Calculated properties

According to DFT (r2SCAN), Nb-site Co (CoNb) in cubic NbO (No. 221) (1 in 12) has a density of states N(E) averaged over approximately EF ± 0.4 eV of 0.367 states/eV per atom, a spin polarization near the Fermi level of 6.18 %, a total spin moment ms of the cell of 2.052 Bohr magnetons and a maximum local spin moment of 1.908 Bohr magnetons. According to HSEsol, Pb substituting for Bi in PdSn6Bi2 (P31m) (1 in 6) has a density of states N(E) averaged over approximately EF ± 0.4 eV of 0.377 states/eV per atom. According to DFT (r2SCAN), orthorhombic CaLaY2C8 (No. 74) has a density of states N(E) averaged over approximately EF ± 0.4 eV of 0.220 states/eV per atom and a mixing energy relative to LaYC4 and CaYC4 in the P4/nmm structure of 0.904 meV/atom. At the HSEsol level, 1T-PdTe2 shows a density of states N(E) averaged over approximately EF ± 0.4 eV of 0.390 states/eV per atom. According to r²SCAN+rVV10, triclinic Rh3Ga5 (No. 2) has a density of states N(E) averaged over approximately EF ± 0.4 eV of 0.263 states/eV per atom. At the HSEsol level, orthorhombic VNi (No. 62) shows a density of states N(E) averaged over approximately EF ± 0.4 eV of 0.558 states/eV per atom. According to DFT (PBEsol), Y3Rh4In7 (P-1) has a density of states N(E) averaged over approximately EF ± 0.4 eV of 0.560 states/eV per atom. According to r²SCAN+rVV10, vanadium-site Nb (Nb_V) (next to 1 S and 5 Se) in monoclinic Mo2V2S5Se3 (No. 6) (1 in 4) has a density of states N(E) averaged over approximately EF ± 0.4 eV of 0.496 states/eV per atom. According to MS-B86bl, Y5Sn3 (I4/mcm) has a density of states N(E) averaged over approximately EF ± 0.4 eV of 0.983 states/eV per atom. At the TPSS level, orthorhombic Ta4ReMo2Ir (No. 47) shows a density of states N(E) averaged over approximately EF ± 0.4 eV of 0.468 states/eV per atom. According to DFT (r2SCAN), Pt-site Sb (SbPt) in fluorite-type PtIn2 (1 in 8) has a density of states N(E) averaged over approximately EF ± 0.4 eV of 0.320 states/eV per atom. At the r²SCAN+rVV10 level, O-site S (SO) in rhombohedral CrSnO2 (No. 166) (1 in 14) shows a density of states N(E) averaged over approximately EF ± 0.4 eV of 0.123 states/eV per atom, a spin polarization near the Fermi level of 2.72 %, a total spin moment ms of the cell of 20.71 Bohr magnetons and a maximum local spin moment of 2.620 Bohr magnetons. According to mBEEF, tetragonal MgNiSi (No. 139) has a density of states N(E) averaged over approximately EF ± 0.4 eV of 0.483 states/eV per atom. At the SOGGA level, a neutral N interstitial defect (N_i) in rhombohedral Zr6CO (No. 155) (32-atom cell) shows a density of states N(E) averaged over approximately EF ± 0.4 eV of 0.818 states/eV per atom. According to AM05, rhombohedral PdCuO2 (No. 166) has a density of states N(E) averaged over approximately EF ± 0.4 eV of 0.747 states/eV per atom. According to hybrid DFT (HSE06), neutral antisite Zn on the Sc sublattice (ZnSc) in hexagonal Sc3Co2Zn3 (No. 189) (24-atom cell) has a density of states N(E) averaged over approximately EF ± 0.4 eV of 0.567 states/eV per atom. According to DFT (PBEsol), Mn-site Fe (FeMn) (14-fold site) in tetragonal Mn4Co5Ni (No. 123) (12.5% Fe) has a density of states N(E) averaged over approximately EF ± 0.4 eV of 1.165 states/eV per atom, a spin polarization near the Fermi level of 11.41 %, a total spin moment ms of the cell of 36.36 Bohr magnetons and a maximum local spin moment of 2.736 Bohr magnetons. According to N12, tetragonal SrMo2Si2C (No. 123) has a density of states N(E) averaged over approximately EF ± 0.4 eV of 0.492 states/eV per atom. At the BEEF-vdW level, orthorhombic NiSnSb (No. 31) shows a density of states N(E) averaged over approximately EF ± 0.4 eV of 0.409 states/eV per atom. According to HISS, Au-site In (InAu) (4-fold site) in tetragonal Sr2Au3Al4Sb (No. 115) (1 in 12) has a density of states N(E) averaged over approximately EF ± 0.4 eV of 0.330 states/eV per atom. At the hybrid DFT (HSE06) level, trigonal Ca3Cu2Ni2As4 (No. 164) shows a density of states N(E) averaged over approximately EF ± 0.4 eV of 0.285 states/eV per atom. At the mBEEF level, Sc-site Ti (TiSc) (next to 6 S) in cubic Sc4SeS3 (No. 221) (1 in 16) shows a density of states N(E) averaged over approximately EF ± 0.4 eV of 0.615 states/eV per atom. At the DFT (PBEsol) level, a neutral N monovacancy (VN) in tetragonal La2MnAuN (No. 123) (30-atom cell) shows a density of states N(E) averaged over approximately EF ± 0.4 eV of 0.867 states/eV per atom, a spin polarization near the Fermi level of -21.83 %, a total spin moment ms of the cell of 8.621 Bohr magnetons and a maximum local spin moment of 2.728 Bohr magnetons. At the BLYP level, Sc-site La (LaSc) (next to 8 Al) in orthorhombic Sc4AgAl3 (No. 47) (1 in 16) shows a density of states N(E) averaged over approximately EF ± 0.4 eV of 0.731 states/eV per atom. At the HSE06+D3(BJ) level, Te-site As (AsTe) (next to 2 Ti and 1 Zr) in monoclinic ZrTiSe3Te (No. 6) (1 in 4) shows a density of states N(E) averaged over approximately EF ± 0.4 eV of 0.167 states/eV per atom. At the DFT (PBEsol) level, monoclinic SiGe7 (No. 8) shows a density of states N(E) averaged over approximately EF ± 0.4 eV of 0.068 states/eV per atom and a ΔH_mix from the P63/mmc end members Si and Ge of 5.451 meV/atom. According to hybrid DFT (HSE06), triclinic Ca4Cu (No. 2) has a density of states N(E) averaged over approximately EF ± 0.4 eV of 0.728 states/eV per atom. According to r²SCAN+rVV10, Fe-site Ru (RuFe) in tetragonal Hf2FeIr (No. 123) (1 in 8) has a density of states N(E) averaged over approximately EF ± 0.4 eV of 0.544 states/eV per atom, a spin polarization near the Fermi level of 18.52 %, a total spin moment ms of the cell of 6.584 Bohr magnetons and a maximum local spin moment of 1.763 Bohr magnetons. According to DFT (r2SCAN), Hf4TeS (Amm2) has a density of states N(E) averaged over approximately EF ± 0.4 eV of 0.382 states/eV per atom. At the hybrid DFT (HSE06) level, a neutral B interstitial defect (B_i) in tetragonal SrNb5O8 (No. 83) (28-atom cell) shows a density of states N(E) averaged over approximately EF ± 0.4 eV of 0.124 states/eV per atom. At the DFT (PBEsol) level, neutral antisite La on the Ru sublattice (LaRu) in rhombohedral La2RuZn3 (No. 166) (24-atom cell) shows a density of states N(E) averaged over approximately EF ± 0.4 eV of 0.722 states/eV per atom. At the DFT (PBEsol) level, hexagonal PtAu15 (No. 187) shows a density of states N(E) averaged over approximately EF ± 0.4 eV of 0.326 states/eV per atom.